WC run on TiZr2Sb (P4/mmm, #123) finished: electronic DOS in a window of about ±0.2 eV centered on the Fermi energy = 1.157 states/eV per atom, mean Fermi speed = 3.117 10⁵ m/s
HSE06 run on CoFeSrSi2 (I-4m2, #119), biaxial ε∥ = +0.75%, (001) plane finished: electronic DOS in a window of about ±0.2 eV centered on the Fermi energy = 0.294 states/eV per atom, strain energy = 1.632 meV/atom, ⟨σ∥⟩ (tension positive) = 2.056 GPa
vdW-DF3-opt2 run on AgPtY (Cmcm, #63) finished: electronic DOS in a window of about ±0.2 eV centered on the Fermi energy = 0.426 states/eV per atom
SG4 run on TiCu2As2 (P-3m1, #164), in the unit cell of Cu2HfAs2 finished: electronic DOS in a window of about ±0.2 eV centered on the Fermi energy = 0.298 states/eV per atom
WC run on Ti4Ga3 (P6/mmm) finished: electronic DOS in a window of about ±0.2 eV centered on the Fermi energy = 0.433 states/eV per atom
r²SCAN+rVV10 run on MnVF6 (R-3, #148) (remark: not the ground state; doubtful: the run may have ended in a false, metastable or unconverged electronic or spin state) finished: electronic DOS in a window of about ±0.2 eV centered on the Fermi energy = 0.902 states/eV per atom, electron spin polarization in an energy window around EF = -47.59 %
r2SCAN run on CuCo2Ti3 (P4/mmm, #123) finished: electronic DOS in a window of about ±0.2 eV centered on the Fermi energy = 0.645 states/eV per atom, electron spin polarization in an energy window around EF = 34.23 %, maximum local spin moment = 1.477 μB
HSE06 run on IrV5 (Cmmm, #65) finished: electronic DOS in a window of about ±0.2 eV centered on the Fermi energy = 0.526 states/eV per atom
r2SCAN run on PtGaSi (F-43m) finished: electronic DOS in a window of about ±0.2 eV centered on the Fermi energy = 0.333 states/eV per atom, mean Fermi speed = 9.505 10⁵ m/s, Drude plasma energy ħω_p averaged over directions = 7.281 eV, directionally averaged resistivity–mean free path product = 9.807 10⁻¹⁶ Ω m²
r²SCAN+SOC run on Al4CuPdSc2 (Amm2, #38) finished: electronic DOS in a window of about ±0.2 eV centered on the Fermi energy = 0.288 states/eV per atom
LDA run on Nb2TaTi (F-43m, #216) finished: electronic DOS in a window of about ±0.2 eV centered on the Fermi energy = 1.826 states/eV per atom, mean Fermi speed = 4.075 10⁵ m/s
AM05 run on LaMg4Ba (F-43m, #216) finished: electronic DOS in a window of about ±0.2 eV centered on the Fermi energy = 0.954 states/eV per atom
HSEsol run on hcp Co (P6_3/mmc, #194), +2% strain applied along the [1-100] axis (remark: doubtful: the cells may differ in a second way, such as a distortion that only some of them made, so their differences needn't come from the stated change) finished: electronic DOS in a window of about ±0.2 eV centered on the Fermi energy = 0.530 states/eV per atom, electron spin polarization in an energy window around EF = -61.22 %, maximum local spin moment = 2.124 μB, strain energy = -65.90 meV/atom, uniaxial tensile stress (negative in compression) = -2.687 GPa [measured: unstrained Co (P63/mmc): ordered moment 1.72 μB (for Co, 0 K, neutron diffraction)]
LDA run on HfAu5Al (P4/mmm) finished: electronic DOS in a window of about ±0.2 eV centered on the Fermi energy = 0.481 states/eV per atom
r2SCAN run on Ta5Ru (Cmmm), +4.5% uniaxial strain along [100], other dimensions held finished: electronic DOS in a window of about ±0.2 eV centered on the Fermi energy = 0.774 states/eV per atom, strain energy = 32.51 meV/atom, uniaxial tensile stress (negative in compression) = 12.99 GPa
LAK run on NiAs-type CuSn (P6_3/mmc, #194), +2.4% biaxial strain parallel to (10-10), zero out-of-plane strain finished: electronic DOS in a window of about ±0.2 eV centered on the Fermi energy = 0.327 states/eV per atom, mean Fermi speed = 11.66 10⁵ m/s